formula & case & theory & remark & result \\
\hline
unfunctionalized RuAl(110) & ordered monolayer of the sulfonic acid C8H18O3S (R-SO3H → RSO3* + ½ H2, R = octyl), coverage 3.99 molecules nm⁻², 1 per surface cell & optB88-vdW on rev-vdW-DF2 geometries & not checked against measurements; r2SCAN+rVV10's magnetism here may be an artefact & ΔE$_{rxn}$ per molecule (vs uncoated surface + gas, negative if favourable) -2.59 eV \\
unfunctionalized TiC(100) & ordered monolayer of the thiol C4H10S (R-SH → RS* + ½ H2, R = butyl), coverage 5.36 molecules nm⁻², 1 per surface cell & BEEF-vdW on rev-vdW-DF2 geometries & not checked against measurements & ΔE$_{rxn}$ per molecule (vs uncoated surface + gas, negative if favourable) -0.51 eV; φ (uncoated substrate) 4.64 eV \\